Computed values

formula; case; method; remark; result
Si(100)-(2×1):Cl with one Cl on each dimer atom; "etch step (*Si)SiCl3 + *Si-Cl → *Si-*Si + SiCl4(g), where the two that stay were already bonded before the step (SiCl4 leaving, with a neighbour's Cl; once the site has reacted with 2 HCl), 1.18 nm² cell"; transition-state theory on HSE06-D3(BJ)//r2SCAN+rVV10 with a ωB97M-V cluster correction; "r2SCAN+rVV10 missed its lab check on barriers; includes the strain of a crowded layer"; "log10(k/s⁻¹) for barrier crossing at 25 °C -14.7; log10(k/s⁻¹) for barrier crossing at 250 °C -2.5; log10(k/s⁻¹) for barrier crossing at 600 °C 3.9"
hydroxylated (101) surface of α-cristobalite SiO2, 4.9 OH nm⁻², all single silanols; "reaction O-SiH(NMe2)2* + N2O → O-Si(NMe2)2(OH)* + N2 (oxidant's insertion; following O-H* + SiH(NMe2)3 → O-SiH(NMe2)2* + HNMe2; the grafted Si is bonded to one O of the surface), 1.63 nm² cell"; transition-state theory on HSE06-D3(BJ)//r2SCAN+rVV10; not checked against measurements; "log₁₀ of the first-order rate constant for reaction from the adsorbed state, in s⁻¹, at 300 °C -6.3; log₁₀ of the first-order rate constant for reaction from the adsorbed state, in s⁻¹, at 400 °C -3.4"
Si0.5Ge0.5(100) (2×1) reconstruction with one F on each atom of the dimers; "etch step (*Si)2GeF2 → the surface without it + GeF2(g) (GeF2 leaving; once the site has reacted with 1 F2), at a site where one Ge atom starts bonded to F at 1.72, F at 1.77, Si at 2.39, Si at 2.40 Å, 1.22 nm² cell"; transition-state theory on HSE06-D3(BJ)//r2SCAN+rVV10; "r2SCAN+rVV10 missed its lab check on barriers; one random arrangement of the alloy; the products lie above the transition state"; "log10(k/s⁻¹) for barrier crossing at 25 °C -21.5; log10(k/s⁻¹) for barrier crossing at 250 °C -6.4; log10(k/s⁻¹) for barrier crossing at 600 °C 1.7"